Task: estimate the DFT-PBE result for TaRu2Al (P4/mmm).
Answer: a 3.117 Å, lattice parameter c 6.094 Å, crystal density 11.50 g/cm3, average nearest-neighbor distance 2.671 Å, minimum first-shell distance around Ta 2.696 Å and longest Ta bond length in the first coordination shell 2.696 Å